DFT results

According to r²SCAN, Y3Mg3AuZn2 [P-62m] has an Y 4d orbital occupancy per atom of 2.5, a centre of gravity of the occupied Y 4d states with respect to the Fermi energy of -1.43 eV, an Au 5d orbital occupancy per atom of 9.7, a centre of gravity of the occupied Au 5d states with respect to the Fermi energy of -5.10 eV, a Zn 3d orbital occupancy per atom of 9.9 and a centre of gravity of the occupied Zn 3d states with respect to the Fermi energy of -7.07 eV.